DFT results

Formula & Space group & Case & Method & Volume [Å³/atom] \\
\hline
WMoS4 & P-6m2 & +1.5% uniaxial strain along [0001] & PET-OMAD-S+D3(BJ) (machine-learned potential) & 16.6 \\